With one-shot HSE06 on r2SCAN+rVV10 orbitals and geometries, we obtain for a (100)-cut slab of B1-ZnO (Fm-3m) with 8 cationic layers and vacuum on both sides (2×2 cell, with 2 H2O taken up on each face per 36 Å² cell) (remark: not checked against measurements; sensitive to the arrangement of H) an ionization energy shift with respect to the bare film (referenced to the bulk band edge, average of both faces) of -0.15 eV.
Calculations on La on Al's site next to Zr on Al's site in alpha-Al2O3 (R-3c) (in its lowest form at each charge) with HSE06 (remark: the supercell may bias an open shell's anisotropy; not checked against measurements) yield a hydrostatic strain-induced shift in formation energy for charge state q = -1 at ΔV/V = -1.5%, with E_F at the valence band maximum of 826 meV, a hydrostatic strain-induced shift in formation energy for charge state q = -1 at ΔV/V = +1.5%, with E_F at the valence band maximum of -807 meV, a ΔE_form (-2% biaxial strain, (001) plane, q = -1, E_F at VBM) of 1898 meV, a ΔE_form (+2% biaxial strain, (001) plane, q = -1, E_F at VBM) of -2032 meV, a formation energy at -1% strain under [100] uniaxial stress relative to the unstrained crystal, charge state -1, energetically most favourable orientation, Fermi level at the valence band maximum of 302 meV and a formation energy at +1% strain under [100] uniaxial stress relative to the unstrained crystal, charge state -1, energetically most favourable orientation, Fermi level at the valence band maximum of -415 meV.
Calculations on N₂H₄(ads) → NH₂NH(ads) + H(ads) on Mo(110) at a N(CH₃)₂ precoverage of 4.5 nm⁻² (1.12 nm² cell) with RPBE//rev-vdW-DF2 (remark: the layer rearranges into a higher form than its reference, and a lower one may exist) yield a reverse reaction barrier with respect to separately adsorbed products of 2.11 eV and a TS energy shift, covered minus clean surface, gas-referenced of 1.32 eV.
With r2SCAN+rVV10//rev-vdW-DF2, we obtain for the reaction NiCl2* + Si* → NiCl* + SiCl* on Si-terminated NiSi2(111) precovered with 15.6 Si per nm² (1.15 nm² cell) (remark: the same calculation in rev-vdW-DF2 missed its lab check on clean surfaces' barriers; an adsorbed state may be short-lived; the surface itself rearranges; a lower path, on which other bonds change too, may exist; the path may rise further; only an estimate, as no saddle converged) a reverse reaction barrier with respect to separately adsorbed products of 1.05 eV.
Calculations on the reaction Ru(dmbd)(CO)3* + O* → Ru(CH3C(CH2)C(CH2)CH2)(CO)3* + OH* on Ru(10-15) (dmbd: 2,3-dimethylbutadiene) with rev-vdW-DF2 (remark: this method missed its lab check) yield an activation energy relative to the separately adsorbed reactants of 1.64 eV.
With PBEsol, we obtain for Ag GB diffusion in fcc Rh (along the Σ3(112)[11̄0] STGB) (remark: the same calculation in r2SCAN missed its lab check) a segregation energy referenced to the solute's lowest-energy site in bulk Rh (negative values favor segregation) of -0.36 eV.
With r²SCAN, we obtain for an extra Ni atom in amorphous InGaZnO4 (charge +2, mean over cells' lowest sites) (remark: a learned potential made the glass) a net atomic charge of Ni from Bader analysis of 1.27 e and a total magnetic moment of 2 μB.
With LC-ωPBE-D3(BJ)/SMD//B3LYP-D4, we obtain for the aqueous cleavage of the Si-O bond of Si(OH)2-O in the ring Si(OH)2O(SiH2O)4 (a cluster model of SiO2) by OH⁻ with N(CH3)4⁺ (3 further explicit waters, etchant at 1 mol/L, its parts already together, associative path) (remark: this method missed its lab check; the change with temperature is unreliable) a log10 of the reaction rate per bond in 1/s from the Eyring equation at 80 °C with the preassociated etchant complex at 1 M of 2.2.